{"formula": "Sr2B2O5", "sg": "#2", "xc": "r2SCAN", "formation energy relative to the convex hull [meV atom⁻¹]": 12, "energy of cohesion [eV atom⁻¹]": 6.37, "density [g/cm3]": 3.64}
{"formula": "ScBC", "sg": "#71", "xc": "r2SCAN", "unscreened Drude plasma frequency ħω_p [eV]": 3.89, "smallest principal Drude plasma energy ħω_p [eV]": 3.53, "energy of the lowest plasmon mode [eV]": 21.95, "negative of the ratio of the real to the imaginary part of the permittivity at 633 nm": 0.12, "percentage of solar radiation absorbed by an opaque slab [%]": 42, "visible light transmittance of a 10 nm film [%]": 26}
{"formula": "In2ZnCo3", "sg": "#123", "xc": "r2SCAN", "Co 3d contribution to N(EF) in states per eV per Co atom": 0.49, "Zn 3d contribution to N(EF) in states per eV per Zn atom": 0.018, "In 5s contribution to N(EF) in states per eV per In atom": 0.011, "In 5p contribution to N(EF) in states per eV per In atom": 0.12}
{"formula": "Co4CuGa11", "sg": "P2/m", "xc": "r2SCAN", "ħω_p [eV]": 2.07, "√⟨v_F²⟩ [×10⁵ m/s]": 2.74, "ρλ [×10⁻¹⁶ Ω m²]": 47.3, "minimum unscreened plasma frequency [eV]": 1.62, "largest principal plasma frequency [eV]": 2.54, "ρλ product along the best axis [×10⁻¹⁶ Ω m²]": 32.1}
{"formula": "In4Ag2Ca", "sg": "#62", "xc": "r2SCAN", "mean Bader charge on calcium atoms [e]": 1.38, "mean Bader charge on silver atoms [e]": -0.67, "mean Bader charge on indium atoms [e]": -0.01}
{"formula": "Mg3Si6As8", "sg": "#212", "xc": "r2SCAN", "stiffness matrix element C11 [GPa]": 79.8, "stiffness matrix element C12 [GPa]": 35.9, "stiffness matrix element C44 [GPa]": 36.2}
{"formula": "Al2Zr3", "sg": "#127", "xc": "r2SCAN", "electron occupation of the 4d subshell per zirconium atom": 3.1, "band center ε_4d − EF of occupied Zr states [eV]": -1.29, "electron occupation of the 3p subshell per aluminum atom": 2.3, "band center ε_3p − EF of occupied Al states [eV]": -2.05}
{"formula": "UV2O6", "sg": "P42/mnm", "xc": "r2SCAN+U", "spontaneous magnetization [T]": 0.45}